When oxygen vacancy with incorporated nitrogen near the interface between amorphous Al2O3 and the amorphous InGa3Zn2O8 beneath it (0.4 Å into the amorphous Al2O3 from interface 2) is calculated with HISS (remark: one site in one model; a metastable level in HSE06; the same calculation in HSE06 missed its lab check), the defect level (0/-1) above E_V of a-InGa3Zn2O8 is 2.38 eV. When an O vacancy near the interface of amorphous HfO2 on amorphous InGa3Zn2O8 (2.0 Å into the amorphous HfO2 from interface 2, at a site bonded to 3 Hf) is calculated with TASK (remark: one site in one model; one charge is only metastable; not converged with the cell's size; a charge may be bound only by the small cell; a lower structure may be missing; the same calculation in HSE06 missed its lab check), the defect level (+2/0) above E_V of a-InGa3Zn2O8 is 3.45 eV.